Computed values

When P-doped 3C-SiC (F-43m, 4.5×10²⁰ cm⁻³, 0.926% of Si sites substituted) (neutral dopants in a periodic supercell, undoped r2SCAN lattice parameters, without SOC) is calculated with LAK on r2SCAN geometries (remark: not checked against measurements), the host-core-aligned shift of the valence band maximum (VBM) with doping is -0.013 eV, the Bloch spectral weight of the VB edge is 99 %, the P-projected weight of the valence-band edge is 0.2 %, the CBM energy of the doped crystal relative to the pristine CBM, after alignment at the host cores is -0.036 eV, the CBM spectral weight is 99 % and the P contribution to the conduction band minimum is 1.7 %.
We ran LAK on r2SCAN geometries on InGaZnO4 (R3m) with Al on 11.1% of the Zn sites (1.4×10²¹ cm⁻³) (crystal with Ga and Zn in separate layers, periodic array of neutral dopants, at the undoped r2SCAN lattice, no spin-orbit coupling) (remark: not checked against measurements) and found that its host-core-aligned shift of the valence band maximum (VBM) with doping is -0.145 eV, its Bloch spectral weight of the VB edge is 77 %, its Al-projected weight of the valence-band edge is 0.1 %, its CBM energy of the doped crystal relative to the pristine CBM, after alignment at the host cores is -0.036 eV, its CBM spectral weight is 100 % and its Al contribution to the conduction band minimum is 0.7 %.
When GaAs (F-43m) with Si on 3.12% of the Ga sites (6.9×10²⁰ cm⁻³) (periodic array of neutral dopants, at the undoped r2SCAN lattice, no spin-orbit coupling) is calculated with HSE06 on r2SCAN geometries (remark: not checked against measurements), the host-core-aligned shift of the valence band maximum (VBM) with doping is -0.059 eV, the Bloch spectral weight of the VB edge is 99 %, the Si-projected weight of the valence-band edge is 0.4 %, the CBM energy of the doped crystal relative to the pristine CBM, after alignment at the host cores is -0.136 eV, the CBM spectral weight is 88 % and the Si contribution to the conduction band minimum is 4.4 %.
We ran HSE06 on r2SCAN geometries on SiGe (space group F-43m) doped with Ga to 1.5×10²¹ cm⁻³ (6.25% substitution of Ge) (ordered alloy, periodically repeated neutral dopants, lattice constants fixed at the undoped r2SCAN values, no SOC) (remark: not checked against measurements) and found that its host-core-aligned shift of the valence band maximum (VBM) with doping is 0.179 eV, its Bloch spectral weight of the VB edge is 97 %, its Ga-projected weight of the valence-band edge is 5.7 %, its CBM energy of the doped crystal relative to the pristine CBM, after alignment at the host cores is 0.083 eV, its CBM spectral weight is 99 % and its Ga contribution to the conduction band minimum is 2.4 %.
When Si3Ge (P-4m2) with Bi on 4.17% of the Si sites (1.5×10²¹ cm⁻³) (ordered alloy, periodic array of neutral dopants, site beside 2 Si and 2 Ge, at the undoped r2SCAN lattice, site symmetry mm2, no spin-orbit coupling) is calculated with HSE06 on r2SCAN geometries (remark: not checked against measurements; another form is close in energy, and other methods may prefer it), the host-core-aligned shift of the valence band maximum (VBM) with doping is -0.045 eV, the Bloch spectral weight of the VB edge is 96 %, the Bi-projected weight of the valence-band edge is 6.2 %, the CBM energy of the doped crystal relative to the pristine CBM, after alignment at the host cores is -0.111 eV, the CBM spectral weight is 95 % and the Bi contribution to the conduction band minimum is 2.7 %.
When C2/m β-Ga$_{2}$O$_{3}$ with 1.67% Sb substitution on the Ga sublattice (6.3×10²⁰ dopants/cm³) (ordered array of neutral impurities, 6 nearest-neighbor O, pure host's r2SCAN lattice, local symmetry C$_{s}$, spin-orbit coupling neglected) is calculated with r2SCAN (remark: not checked against measurements; another form is close in energy, and other methods may prefer it), the host-core-aligned shift of the valence band maximum (VBM) with doping is -0.013 eV, the Bloch spectral weight of the VB edge is 98 % and the Sb-projected weight of the valence-band edge is 0.1 %.
When hexagonal ZnO (P63mc) with Hf substituting for 2.78% of the Zn atoms (1.2×10²¹ cm⁻³) (neutral dopants in a periodic supercell, undoped r2SCAN lattice parameters, without SOC) is calculated with r2SCAN (remark: not checked against measurements), the host-core-aligned shift of the valence band maximum (VBM) with doping is -0.005 eV, the Bloch spectral weight of the VB edge is 83 %, the Hf-projected weight of the valence-band edge is 0.1 %, the CBM energy of the doped crystal relative to the pristine CBM, after alignment at the host cores is -0.066 eV, the CBM spectral weight is 99 % and the Hf contribution to the conduction band minimum is 1.5 %.
We ran TASK on r2SCAN geometries on GaAs (F-43m) at a substitutional Se doping level of 6.9×10²⁰ cm⁻³ (As-site dopant fraction x = 3.12%) (neutral dopants in a periodic supercell, undoped r2SCAN lattice parameters, without SOC) (remark: not checked against measurements) and found that its host-core-aligned shift of the valence band maximum (VBM) with doping is -0.074 eV, its Bloch spectral weight of the VB edge is 99 %, its Se-projected weight of the valence-band edge is 1.6 %, its CBM energy of the doped crystal relative to the pristine CBM, after alignment at the host cores is -0.120 eV, its CBM spectral weight is 91 % and its Se contribution to the conduction band minimum is 2.6 %.
When ZnO (P63mc) with Sn on 2.08% of the Zn sites (8.8×10²⁰ cm⁻³) (periodic array of neutral dopants, at the undoped r2SCAN lattice, no spin-orbit coupling) is calculated with LAK on r2SCAN geometries (remark: not checked against measurements), the host-core-aligned shift of the valence band maximum (VBM) with doping is -0.013 eV, the Bloch spectral weight of the VB edge is 95 % and the Sn-projected weight of the valence-band edge is 0.0 %.
When In-doped 3C-SiC (F-43m, 7.6×10²⁰ cm⁻³, 1.56% of C sites substituted) (neutral dopants in a periodic supercell, undoped r2SCAN lattice parameters, without SOC) is calculated with LAK on r2SCAN geometries (remark: not checked against measurements), the host-core-aligned shift of the valence band maximum (VBM) with doping is -0.112 eV, the Bloch spectral weight of the VB edge is 88 %, the In-projected weight of the valence-band edge is 0.6 %, the valence band edge spin splitting (minority minus majority) is 0.009 eV, the CBM energy of the doped crystal relative to the pristine CBM, after alignment at the host cores is -0.015 eV and the CBM spectral weight is 96 %.
We ran r2SCAN on r2SCAN+rVV10 geometries on 2H-phase MoSe$_{2}$ (P63/mmc) with 1% As-for-Se substitution (dopant concentration 3.2×10²⁰ cm⁻³) (bulk layered structure, periodically repeated neutral impurities, r2SCAN+rVV10 lattice of the pure host, spin-orbit coupling not included) (remark: not checked against measurements) and found that its host-core-aligned shift of the valence band maximum (VBM) with doping is 0.041 eV, its Bloch spectral weight of the VB edge is 96 %, its As-projected weight of the valence-band edge is 1.7 %, its CBM energy of the doped crystal relative to the pristine CBM, after alignment at the host cores is 0.014 eV, its CBM spectral weight is 99 % and its As contribution to the conduction band minimum is 0.1 %.
We ran TASK on r2SCAN geometries on SnO$_{2}$ (tetragonal, P42/mnm) with 3.12% Ce occupancy of the Sn site (8.6×10²⁰ cm⁻³) (neutral dopants in a periodic supercell, undoped r2SCAN lattice parameters, without SOC) (remark: not checked against measurements) and found that its host-core-aligned shift of the valence band maximum (VBM) with doping is -0.010 eV, its Bloch spectral weight of the VB edge is 99 %, its Ce-projected weight of the valence-band edge is 0.0 %, its CBM energy of the doped crystal relative to the pristine CBM, after alignment at the host cores is 0.183 eV, its CBM spectral weight is 93 % and its Ce contribution to the conduction band minimum is 0.2 %.